## Ca$_{2}$Y$_{4}$SO$_{7}$ in R3m, using the Ca$_{2}$In$_{4}$SO$_{7}$ cell parameters
DFT (r2SCAN) results
lowest zone-center optical phonon frequency (negative if imaginary): 50.03 cm⁻¹
⟨ε$_{∞}$⟩: 3.900
mean long-wavelength refractive index: 1.975
birefringence n$_{∥}$ − n$_{⊥}$ relative to the optic axis: 0.017

## LuSbI$_{6}$ in C2
rVV10 results
lowest zone-center optical phonon frequency (negative if imaginary): 35.50 cm⁻¹

## K$_{2}$Na$_{2}$SnO$_{4}$ in C2/m, using the K$_{2}$Na$_{2}$PbO$_{4}$ cell parameters
DFT-PBEsol results
lowest zone-center optical phonon frequency (negative if imaginary): 83.54 cm⁻¹

## ZnN$_{6}$ in P2$_{1}$/c
r2SCAN+D3(BJ) results
lowest zone-center optical phonon frequency (negative if imaginary): 32.93 cm⁻¹